First-principles data

r2SCAN, static, by perturbation theory predicts that ZnIn4P4S (R3m) has a maximum static SHG coefficient for parallel polarizations of 76.32 pm/V and a powder-averaged static SHG coefficient of 48.82 pm/V.
r2SCAN, static, by perturbation theory gives C5N6 (P3221) a maximum static SHG coefficient for parallel polarizations of 0.82 pm/V and a powder-averaged static SHG coefficient of 0.566 pm/V.
r2SCAN, static, by perturbation theory predicts that ZnCN2 (I-42d) has a maximum static SHG coefficient for parallel polarizations of 0.08 pm/V and a powder-averaged static SHG coefficient of 0.06 pm/V.
r2SCAN, static, by perturbation theory predicts that BaPbCl2F2 (P4mm) has a maximum static SHG coefficient for parallel polarizations of 1.79 pm/V and a powder-averaged static SHG coefficient of 1.39 pm/V.
r2SCAN, static, by perturbation theory predicts that AgHg2AlS4 (I-4) has a maximum static SHG coefficient for parallel polarizations of 39.15 pm/V and a powder-averaged static SHG coefficient of 28.65 pm/V.
r2SCAN, static, by perturbation theory predicts that Pb4SiS6 (Cc) has a maximum static SHG coefficient for parallel polarizations of 23.39 pm/V and a powder-averaged static SHG coefficient of 16.18 pm/V.
r2SCAN, static, by perturbation theory gives ZnAlAsSe (Pmm2) a maximum static SHG coefficient for parallel polarizations of 44.06 pm/V and a powder-averaged static SHG coefficient of 24.62 pm/V.
r2SCAN, static, by perturbation theory predicts that Sb4S5 (P21) has a maximum static SHG coefficient for parallel polarizations of 51.78 pm/V and a powder-averaged static SHG coefficient of 31.95 pm/V.
r2SCAN, static, by perturbation theory gives RbMgSbO4·6H2O (Pmn21) a maximum static SHG coefficient for parallel polarizations of 0.50 pm/V and a powder-averaged static SHG coefficient of 0.355 pm/V.
r2SCAN, static, by perturbation theory gives Cu2ZnSiTe2S2 (C2) a maximum static SHG coefficient for parallel polarizations of 75.39 pm/V and a powder-averaged static SHG coefficient of 41.84 pm/V.
r2SCAN, static, by perturbation theory gives Er3Au3Sb4 (I-43d) a maximum static SHG coefficient for parallel polarizations of 189.75 pm/V and a powder-averaged static SHG coefficient of 138.88 pm/V.
r2SCAN, static, by perturbation theory gives Sn4SiS6 (Cc) a maximum static SHG coefficient for parallel polarizations of 51.48 pm/V and a powder-averaged static SHG coefficient of 27.51 pm/V.
r2SCAN, static, by perturbation theory predicts that LaBiO2I2 (P4mm) has a maximum static SHG coefficient for parallel polarizations of 17.95 pm/V and a powder-averaged static SHG coefficient of 15.90 pm/V.
r2SCAN, static, by perturbation theory gives ScInS3 (Cmc21) a maximum static SHG coefficient for parallel polarizations of 17.37 pm/V and a powder-averaged static SHG coefficient of 12.20 pm/V.
r2SCAN, static, by perturbation theory predicts that InP3O9 (Cc) has a maximum static SHG coefficient for parallel polarizations of 0.81 pm/V and a powder-averaged static SHG coefficient of 0.555 pm/V.
r2SCAN, static, by perturbation theory predicts that Hg2GeF6 (R3m) has a maximum static SHG coefficient for parallel polarizations of 7.94 pm/V and a powder-averaged static SHG coefficient of 3.5018 pm/V.